Task: estimate the B2GP-PLYP-D3(BJ)//ωB97X-D3(BJ) result for the gas-phase ion-pair formation e⁻ + HfF2(NMe2) → HfF(NMe2)⁺ + F⁻ + e⁻ (remark: not checked against measurements).
Answer: thermochemical threshold at 0 K 9.84 eV

Q: What does transition-state theory on r2SCAN+rVV10 give for the reaction [C2H3O2]* + Zr(NMe2)4 → NMe2* + [C2H3O2]Zr(NMe2)3* (Zr(NMe2)4 = tetrakis(dimethylamido)zirconium) at a full inhibitor layer of acetic acid (bound by AcOH → C2H3O2* + ½ H2; 5.6 per nm²), less one molecule per cell, on bare TiN(100) (1.78 nm² cell, gas at 10 Pa) (remark: not checked against measurements; from a constrained structure, not a true saddle; its electronic state is in doubt; the top may be a constrained point on the way into the layer; with estimated vibrations)?
A: The activation energy for reaction out of the adsorbed state from the Arrhenius equation at 250 °C is 0.51 eV, the log10 of the prefactor of the reaction from the adsorbed state in s⁻¹ at 250 °C is 7.4, the log10[k(250 °C)/s⁻¹] for the adsorbed precursor state reacting is 2.5 and the log10 of the site-normalized forward reaction rate in s⁻¹ at 250 °C, treating the reaction as irreversible is -1.6.

Q: What does r2SCAN+rVV10 give for a 4-layer stack of WS2 in AbA BcB AbA BcB stacking (sites lettered from the bottom, anions in capitals, doped by two symmetric gates, carriers at 300 K, atoms held fixed) (remark: not checked against measurements)?
A: The fraction of carriers in layer 3 from the bottom at an electron density of 1×10¹³ cm⁻² is 0.33, the fraction of carriers in layer 4 from the bottom at an electron density of 1×10¹³ cm⁻² is 0.18, the fraction of carriers in layer 1 from the bottom at an electron density of 3×10¹³ cm⁻² is 0.34, the fraction of carriers in layer 2 from the bottom at an electron density of 3×10¹³ cm⁻² is 0.15, the fraction of carriers in layer 3 from the bottom at an electron density of 3×10¹³ cm⁻² is 0.22 and the fraction of carriers in layer 4 from the bottom at an electron density of 3×10¹³ cm⁻² is 0.28.

Q: What does RPBE//rev-vdW-DF2 give for Co(CH₂CHCH₂)(CO)₃ on Co/Si-terminated CoSi(100) with 14.1 preadsorbed Si atoms per nm² (cell cross-section 1.56 nm^2) (remark: the same calculation in rev-vdW-DF2 missed its lab check on clean surfaces; an adsorbed state may be short-lived; it binds differently on the clean surface)?
A: The change in adsorbate binding energy from the clean surface (positive = weakened, negative = strengthened) is 0.46 eV.

Q: What does HSE06 ΔSCF on r2SCAN+rVV10 geometries give for a C atom (bonded to 3 H and Al; one of 3 alike) of intact adsorbed AlMe3 on α-quartz SiO₂(0001) with a geminal silanol density of 9.7 nm⁻² (adsorption density 0.70 nm⁻²) (remark: not checked against measurements)?
A: The shift in C 1s binding energy from that of C bonded to 3 H and Al in gaseous trimethylaluminum (TMA) is -1.16 eV.

Task: estimate the DFT-PBEsol result for antisite disorder in hexagonal Pd₂Si (space group P6̄2m) (long-range order parameter S = 0.50, with 1 fully ordered and 0 fully disordered) (remark: the lattice partly rebuilt itself on relaxing; a cell changed shape, which a film might not allow).
Answer: density of states at the Fermi level 0.33 states/(eV atom) and energy per atom relative to the perfect crystal 0.208 eV atom⁻¹

Task: estimate the r2SCAN + Boltzmann transport with a constant mean free path result for rhombohedral Na₂Li₅Sn₄ (space group R3̄m) (r2SCAN lattice parameters and atomic positions) (remark: not checked against measurements).
Answer: [ρ(B) − ρ(0)]/ρ(0) (orbital, B ⊥ J, mean of three axes, Bλ = 100 T nm) 2.8 %, [ρ(B) − ρ(0)]/ρ(0) (orbital, B ⊥ J, mean of three axes, Bλ = 1000 T nm) 120 %, longitudinal orbital magnetoresistance Δρ/ρ at Bℓ = 100 T nm, averaged over three axes 0.98 % and longitudinal orbital magnetoresistance Δρ/ρ at Bℓ = 1000 T nm, averaged over three axes 33 %

Q: What does ωB97M-V//ωB97X-D3(BJ) give for the gas-phase dissociative ionization e⁻ + PO2Br → POBr⁺ + O + 2 e⁻ (remark: not checked against measurements)?
A: The thermochemical threshold at 0 K is 15.51 eV.